Computed values

1. Mg2Pd3Sb [P-3m1], neutral Pd-on-Mg antisite (site 1 of 3), 36-atom cell, from the pure elements: PET-OMat-S (machine-learned potential) formation energy 0.74 eV
2. NbBC [P-6m2]: HISS volume 9.0 Å³/atom
3. ScPdNi2 [P4/mmm], neutral Pd monovacancy, 32-atom cell, from the pure elements: BLYP (remark: doubtful: it includes the strain energy of another functional's geometry) formation energy 1.22 eV
4. Li2BeSi [Imm2]: HSE06 hybrid DFT computed band gap 0.76 eV
5. tetragonal SrHfO3 [I4/mcm], Mg substituting for Sr, 1 in 6: r2SCAN+D3(BJ)-ATM (remark: doubtful: the cell's symmetry or starting geometry may have kept it from a lower structure) substitution energy 3.10 eV
6. CaHf4Zn5 [P4/mmm], (110) surface, 7.0 Å film: HSEsol density of states within about 0.2 eV of the Fermi level 0.581 states/eV per atom
7. Ni6GeTe2 [I4mm], P substituting for Te (8-fold site), 1 in 8: DFT (PBEsol) density of states within about 0.4 eV of the Fermi level 0.609 states/eV per atom
8. MnPtNi2N [P4/mmm], Cr atom occupying a Mn lattice site, 1 in 8: SevenNet-l3i5 (machine-learned potential) substitution energy 0.03 eV